Computed values

| Compound | Space group | Case | Method | Result | measured |
|---|---|---|---|---|---|
| hexagonal H4NF | - | external pressure of 9 GPa | HSE06 hybrid DFT | length of lattice vector a 4.417 Å; c 5.415 Å; ρ 1.345 g/cm3; mean nearest-neighbour (NN) spacing 1.116 Å; shortest center-to-vertex distance in the N coordination polyhedron 1.028 Å; longest N–X distance (X = first-shell neighbor) 1.032 Å | H4NF (solid, P63mc) at ambient pressure: density 1.015 g/cm³ (printed as specific gravity); H4NF (wurtzite, P63mc) at ambient pressure: a = 4.439, c = 7.163 Å (X-ray diffraction) |
| ordered Al0.5Ga0.5VO4 | C2/m, No. 12 | - | r2SCAN meta-GGA | length of lattice vector a 8.128 Å; b 5.535 Å; c 5.925 Å; ρ 4.069 g/cm3; mean nearest-neighbour (NN) spacing 1.741 Å; β (conventional cell) 90.08 deg | - |
| HfNAt | Pmmn, No. 59 | - | r2SCAN+D3(BJ) | length of lattice vector a 3.754 Å; b 4.100 Å; c 9.695 Å; ρ 8.957 g/cm3; mean nearest-neighbour (NN) spacing 2.430 Å; mean At–neighbor distance (2 nearest neighbors) 3.031 Å | - |
| BiLi4K2Sb | Pmm2, No. 25 | under uniaxial strain of -1.5% in the [001] direction | HSE06 hybrid DFT | length of lattice vector a 4.800 Å; b 7.202 Å; c 6.501 Å; ρ 3.227 g/cm3; mean nearest-neighbour (NN) spacing 2.965 Å; shortest center-to-vertex distance in the K coordination polyhedron 3.465 Å | - |